First-principles data

RbBrF (I4/mmm, No. 139) was studied in r²SCAN, where its magnetic moment equals 0.0 μB per atom.